First-principles data

formula, symmetry, system, theory, remark, result, experimental value
ordered In0.5Ga0.5Se0.5Te0.5, "R3m, no. 160", "(0001) biaxial strain, ε = +1.2%", PBE+D3(BJ), -, lowest ω_opt(Γ) (< 0 if imaginary) 40.52 cm^-1, -
In2GaAlO6, P-6m2, -, PBEsol+D3, -, lowest ω_opt(Γ) (< 0 if imaginary) 86.42 cm^-1, -
MoSSe, -, "two-dimensional structure, uniaxially strained by +3.6% along a shortest lattice vector", GFN1-xTB (tight binding), -, lowest ω_opt(Γ) (< 0 if imaginary) 166.8 cm^-1, -
Be2RuPt, P4/mmm, at 2 GPa, DFT (PBEsol), -, lowest ω_opt(Γ) (< 0 if imaginary) 118.5 cm^-1, -
ordered Ge0.875Sn0.125, "P3m1, no. 156", -, GFN1-xTB (tight binding), -, lowest ω_opt(Γ) (< 0 if imaginary) 32.84 cm^-1, -
BeZnSe2, P3m1, +4.5% shear strain between [1-100] and [0001], DFT (PBEsol), -, lowest ω_opt(Γ) (< 0 if imaginary) 70.18 cm^-1, -
Ga2AsBi, "P-4m2, no. 115", "biaxially strained by -2.25% in the (110) plane, cell otherwise fixed", AM05, -, lowest ω_opt(Γ) (< 0 if imaginary) 40.05 cm^-1, -
RuCu3, "P-6m2, no. 187", -, MACE-MPA-0 (machine-learned potential), -, lowest ω_opt(Γ) (< 0 if imaginary) 78.87 cm^-1, -
NbTiS4, -, sheet, DFT (PBE), -, lowest ω_opt(Γ) (< 0 if imaginary) 84.49 cm^-1, -
TiMoN2, "P-6m2, no. 187", -, DFT (PBEsol), -, lowest ω_opt(Γ) (< 0 if imaginary) 245.7 cm^-1, -
rutile SnO2, P42/mnm, -, r2SCAN meta-GGA, -, lowest ω_opt(Γ) (< 0 if imaginary) 118.3 cm^-1, -
Ba2SrTi3O9, Pmm2, -, SevenNet-l3i5+D3(BJ) (machine-learned potential), -, lowest ω_opt(Γ) (< 0 if imaginary) -100.1 cm^-1, -
HfTaN2, "P-6m2, no. 187", -, PET-OMat-S (machine-learned potential), -, lowest ω_opt(Γ) (< 0 if imaginary) 121.0 cm^-1, -
AgCu11Al4, "P-4m2, no. 115", -, PET-OMAD-S (machine-learned potential), -, lowest ω_opt(Γ) (< 0 if imaginary) 69.75 cm^-1, -
wurtzite aluminum phosphide, "P63mc, no. 186", -1% strain applied along the [1-100] axis, BLYP, -, lowest ω_opt(Γ) (< 0 if imaginary) 113.0 cm^-1, -
GeBi2Te4, -, "two-dimensional structure, biaxial strain ε∥ = +1%", PET-OMat-S (machine-learned potential), -, lowest ω_opt(Γ) (< 0 if imaginary) 21.47 cm^-1, -
ordered Ba0.5Sr0.5TiO3, "Amm2, no. 38", -, DFT (PBEsol), -, lowest ω_opt(Γ) (< 0 if imaginary) -69.87 cm^-1; ⟨ε∞⟩ 6.244; static refractive index n(0) averaged over directions 2.499, "Ba0.5Sr0.5TiO3 (alloy, Pm-3m): electronic permittivity 5.48 (298 K, square of refractive index, film deposited at 50% OMR, refractive index squared), refractive index 2.45 (film, at 470 nm, 298 K)"
wurtzite GaP, P63mc, +0.5% uniaxial strain along [11-20], GFN1-xTB (tight binding), -, lowest ω_opt(Γ) (< 0 if imaginary) 71.78 cm^-1, -
Al2NP, "P3m1, no. 156", "biaxially strained by +2.4% in the (0001) plane, cell otherwise fixed", DFT (PBEsol), -, lowest ω_opt(Γ) (< 0 if imaginary) 147.4 cm^-1, -
ordered Si0.5Sn0.5, "Pmma, no. 51", -1% strain applied along the [010] axis, DFT-LDA, "doubtful: the k-mesh, or the interpolation on it, may be too coarse", lowest ω_opt(Γ) (< 0 if imaginary) -55.64 cm^-1, -
strontium hexaboride (SrB6), "Pm-3m, no. 221", -, vdW-DF-C09, -, lowest ω_opt(Γ) (< 0 if imaginary) 168.7 cm^-1, -
Mo3InTe3, "P63/m, no. 176", -, r2SCAN meta-GGA, -, lowest ω_opt(Γ) (< 0 if imaginary) 23.55 cm^-1, -
zinc silicon nitride (ZnSiN2), "R3m, no. 160", -, PBE+D3(BJ), -, lowest ω_opt(Γ) (< 0 if imaginary) 180.6 cm^-1, -
Cu4NF, "P-43m, no. 215", -, DFT (PBEsol), -, lowest ω_opt(Γ) (< 0 if imaginary) -29.30 cm^-1, -